Simulation summary

crystal & symmetry & system & functional & remark & result \\
\hline
ordered In$_{0.25}$Al$_{0.75}$P & P-43m & substitutional Rh impurity at the In site ($\mathrm{Rh_{In}}$), ordered phase of the alloy & DD-RSH-CAM & less sure for a partly filled d or f shell & (+1/0) defect level above the top of the valence band 0.80 eV; donor ionization energy (+1/0) 1.75 eV; acceptor ionization energy (0/-1) 1.13 eV; (0/-1) defect level below the bottom of the conduction band 1.42 eV \\
baddeleyite-type hafnium(IV) oxide & - & vacancy–vacancy defect pair ($\mathrm{V_{Hf}}$–$\mathrm{V_{O}}$), O site in a shell of 3 Hf, mean radius 2.08 Å, charge states -1 and -2 with net moments of 1 μB and 0 μB respectively & HSE06 & one charge is never the lowest (negative U) & (-1/-2) defect level above the top of the valence band 1.49 eV; (-1/-2) defect level below the bottom of the conduction band 4.23 eV \\
MgZn7Se8 & F-43m & interstitial Ag, an ordered alloy & DD-RSH-CAM + a hydrogenic model with r²SCAN's band mass & a lower state may be missing; less sure for a partly filled d or f shell; this method missed its lab check & (+1/0) defect level above the top of the valence band 3.18 eV; donor ionization energy (+1/0) 0.02 eV \\
an extra Co atom in amorphous SnO2 & - & mean over cells' lowest sites & PBEsol on r²SCAN geometries & not checked against measurements; a learned potential made the glass; an electronic state is unsure & (+3/+2) defect level above the top of the valence band 0.55 eV \\
3C-SiC & F-43m & interstitial Au & HSE06 & a lower state may be missing; spin-orbit coupling matters here, and is left out; less sure for a partly filled d or f shell; the guest may have taken a host atom's site; this method missed its lab check & (+2/+1) defect level above the top of the valence band 0.59 eV; (+2/+1) defect level below the bottom of the conduction band 1.64 eV \\
substitutional Si on the W site next to Se vacancy in freestanding 2H-WSe$_{2}$ monolayer & - & - & r²SCAN+rVV10 + SOC & such values missed their lab check & (-1/-2) defect level above the top of the valence band 2.05 eV; (-1/-2) defect level below the bottom of the conduction band -0.64 eV; ε(-1/-2) vs. vacuum -3.04 eV \\
InGaZnO4 & P2/m & Ga on Zn's site next to a vacancy of Zn, with its cations ordered, net spin 1 μB at charge +2 and 0 μB at charge +1 & HSE06 & one charge is never the lowest (negative U) & (+2/+1) defect level above the top of the valence band 1.04 eV; (+2/+1) defect level below the bottom of the conduction band 1.98 eV \\
GaN (gallium mononitride) & - & Ca–F defect pair ($\mathrm{Ca_{Ga}}$–$\mathrm{F_{N}}$), minimum-energy configuration at every charge state & DD-r²SCAN & not checked against measurements & (+1/-1) defect level above the top of the valence band 3.36 eV; pressure coefficient of the (+1/-1) charge transition level with respect to the valence band edge 2 meV/GPa; pressure coefficient of E$_{C}$ − ε(+1/-1) 36 meV/GPa \\